Computed values

r²SCAN run on MoTaC (space group #12) finished: formation energy = -0.41 eV/atom